1. TiPdTe4 (space group P-3m1), neutral antisite Te on the Pd sublattice, 24-atom simulation cell, with respect to the elemental phases: rVV10 ΔE_f 1.73 eV
2. Ag5Al4 (space group I4/mmm), neutral C interstitial, 27-atom cell, Al-rich: PBEsol ΔE_f 2.02 eV
3. SrCa2Al (space group P4/mmm), neutral Al vacancy, 32-atom simulation cell, with respect to the elemental phases: PET-OMAD-S (machine-learned potential) ΔE_f 0.57 eV
4. Pt3Pd3Zn (space group P6_3/m), neutral O interstitial, 28-atom simulation cell, with respect to the elemental phases: r2SCAN ΔE_f 0.83 eV
5. Mo4Pt3Ag (space group Cmm2), neutral Mo-on-Ag antisite, 32-atom cell, from the pure elements: PBEsol ΔE_f -1.24 eV
6. PbN2S2 (space group P2_12_12_1), neutral antisite S on the Pb sublattice, 40-atom simulation cell, with respect to the elemental phases: r2SCAN (remark: doubtful: it includes the strain energy of another functional's geometry) ΔE_f 2.66 eV
7. HfTa2Nb3N6 (space group P-6m2), neutral N self-interstitial, 48-atom simulation cell, with respect to the elemental phases: r2SCAN+SOC (remark: doubtful: it includes the strain energy of another functional's geometry) ΔE_f 4.37 eV
8. NbWMo2Si8 (space group I4/mmm), neutral antisite W on the Mo sublattice, 24-atom simulation cell, with respect to the elemental phases: r2SCAN-L ΔE_f 0.43 eV
9. V2Co2Zn (space group P4/mbm), neutral Zn vacancy, 30-atom cell, from the pure elements: HSE06 (remark: doubtful: it includes the strain energy of another functional's geometry) ΔE_f 2.32 eV
10. Pt2NiCu5 (space group Pmmm), neutral antisite Cu on the Pt sublattice, 32-atom simulation cell, with respect to the elemental phases: r2SCAN+SOC (remark: doubtful: it includes the strain energy of another functional's geometry) ΔE_f 0.49 eV
11. Nb3V (space group Fm-3m), neutral Nb vacancy (next to 4 Nb and 4 V), supercell size: 32 atoms, chemical potential limit: V-rich: PBEsol ΔE_f 2.88 eV
12. FePtNi (space group P4mm), neutral Pt vacancy (next to 5 Fe and 8 Pt), 24-atom cell, from the pure elements: PBEsol ΔE_f 1.60 eV
13. UCu2P2O10 (space group C2/m), neutral antisite P on the Cu sublattice, 30-atom simulation cell, with respect to the elemental phases: SevenNet-0 (machine-learned potential) ΔE_f -0.67 eV
14. Cd5Zn2S6Se (space group R3m), neutral S vacancy (site 3 of 6), 42-atom cell, from the pure elements: r2SCAN+D3(BJ) ΔE_f 2.98 eV
15. Hf5NbN6 (space group R32), neutral antisite Nb on the Hf sublattice (site 2 of 2), 48-atom simulation cell, with respect to the elemental phases: r2SCAN ΔE_f 1.38 eV
16. HfTiI6 (space group P-31m), neutral Ar interstitial, 24-atom simulation cell, with respect to the elemental phases: rVV10 (remark: doubtful) ΔE_f 1.48 eV
17. PtCu2Al2 (space group P3m1), neutral Cu-on-Al antisite (9-fold site), 30-atom cell, from the pure elements: r2SCAN+SOC (remark: doubtful: it includes the strain energy of another functional's geometry) ΔE_f 1.27 eV
18. K2Li2PbO4 (space group C2/m), neutral Li self-interstitial, 27-atom simulation cell, with respect to the elemental phases: LDA (remark: doubtful: it includes the strain energy of another functional's geometry) ΔE_f -1.12 eV
19. Mg2CdHgTe4 (space group Amm2), neutral Li interstitial, 32-atom simulation cell, with respect to the elemental phases: PBEsol ΔE_f -0.29 eV
20. TiSn3S8 (space group P3m1), neutral S vacancy (site 1 of 8), 48-atom simulation cell, with respect to the elemental phases: r2SCAN+rVV10 ΔE_f 2.34 eV
21. Ga5AlP6 (space group Pmm2), neutral P vacancy (site 3 of 4), 24-atom simulation cell, with respect to the elemental phases: SCAN+rVV10 (remark: doubtful: it includes the strain energy of another functional's geometry) ΔE_f 3.83 eV
22. Ti3Ru2 (space group P4/mmm), neutral Ti vacancy (site 4 of 4), 40-atom cell, Ru-rich: PET-OMAD-S (machine-learned potential) ΔE_f 1.77 eV
23. ZrNi5Zn7 (space group C2), neutral Zn vacancy (next to 4 Ni, 9 Zn and 1 Zr), 26-atom cell, from the pure elements: HSE06 (remark: doubtful: it includes the strain energy of another functional's geometry) ΔE_f 1.29 eV
24. Ca2Pd4Ge3Si (space group P-4m2), neutral antisite Ge on the Ca sublattice, 30-atom simulation cell, with respect to the elemental phases: PBEsol ΔE_f 3.07 eV